Simulation summary

Within DFT-r2SCAN, Ga substituting for Zr in monoclinic zirconium oxide [P2_1/c] (q = -1) is found to have an off-center displacement of Ga of 0.19 Å.